[PBEsol] TiHfGe2O8 (Immm), neutral vacant O site (next to 2 Ge and 1 Hf), calculated in a cell of 36 atoms: mean outward NN displacement Δr around the defect = -0.025 angstrom, largest displacement magnitude among host-lattice atoms = 0.689 angstrom